Compound & Space group & Theory & Result \\
\hline
Na2Ca(O2)2 & C2/m & hybrid DFT (HSE06) & calculated bandgap energy 4.43 eV \\
Li6BeO4 & Cmcm & hybrid DFT (HSE06) & calculated minimum direct band gap 7.07 eV \\